| Compound | Space group | Case | Functional | Computed direct gap E$_{g}$,dir [eV] |
|---|---|---|---|---|
| tetragonal In$_{2}$AlSbAs$_{2}$ | I-4m2 | biaxially strained by -1% in the (001) plane | PBE0 | 1.020 |
| rhombohedral Mn$_{2}$P$_{2}$S$_{3}$Se$_{3}$ | R3 | biaxially strained by +2% in the (0001) plane | rev-vdW-DF2 | 1.032 |
| rhombohedral ScAlO$_{3}$ | R32 | - | PBE | 4.484 |
| orthorhombic Na$_{2}$AuP | Cmcm | ε = +1% along [001], all other strain components zero | GW (G0W0@PBE) | 0.589 |